DFT results

Mg on B's site next to N on B's site in h-BN (P63/mmc) (at the measured lattice, charge 0, spin 1/2, about C1 symmetry, nucleus: N with 3 N at 1.31 to 1.41 Å, part of the defect and with the most spin) was studied in PBEsol on HSE06 geometries, where its ¹⁴N isotropic hyperfine coupling constant equals 27.4 MHz, its ¹⁴N anisotropic hyperfine constant b (A∥ = a + 2b) equals 24.8 MHz, its quadrupolar coupling constant CQ for nitrogen-14 equals -5.64 MHz and its local spin population from Voronoi analysis equals 0.367 electrons.
Within DD-PBE0 on HSE06 geometries, Ge on Al's site next to Ti on Al's site in wurtzite AlN (P63mc) (charge +1, spin 1/2, about Cs symmetry, nucleus: N with 3 Al at 1.85 to 1.89 Å and 1 Ti at 2.03 Å, 2.03 Å from the atom with the most spin) is found to have a ¹⁴N isotropic hyperfine coupling constant of -1.87 MHz, a ¹⁴N anisotropic hyperfine constant b (A∥ = a + 2b) of 1.49 MHz, a quadrupolar coupling constant CQ for nitrogen-14 of 0.46 MHz and a local spin population from Voronoi analysis of 0.031 electrons.